{"formula": "InSiTe₃", "sg": "P3̄1m", "case": "+0.8% (0001) biaxial strain", "xc": "HSE06+D3", "lowest optical phonon at the zone centre (negative if imaginary) [cm⁻¹]": 32.21}